Crystal & Method & Remark & Single-crystal elastic constant C33 [GPa] & Single-crystal elastic constant C44 [GPa] & Single-crystal elastic constant C66 [GPa] \\
\hline
pyrite-type MnS2 & r2SCAN+D3 & D3 may have made this false & 129 & 38.5 & 38.5 \\
mullite-type BiMn2O5 & rVV10 & - & 269 & 76.6 & 66.6 \\